Calculated properties

Task: estimate the PBEsol+DMFT result for Hf3Pt2NiAl3 in P-62m.
Answer: largest local d moment surviving at long times in the paramagnet 0.034 μB, largest instantaneous d-shell magnetic moment 0.985 μB and ratio of the quasiparticle effective mass to the band mass 1.024